{"compound": "MgMnS2", "space_group": "No. 51", "method": "r²SCAN+rVV10", "volume [Å³ per atom]": 17}
{"compound": "Ag2CuNbSe4", "space_group": "P-42m", "method": "vdW-DF-cx", "volume [Å³ per atom]": 26}
{"compound": "Ca2LaAu", "space_group": "No. 31", "method": "r²SCAN", "total magnetic moment per atom [Bohr magnetons per atom]": 0.1}
{"compound": "Rb2AgInBr6", "space_group": "No. 14", "method": "r²SCAN+rVV10", "volume [Å³ per atom]": 32}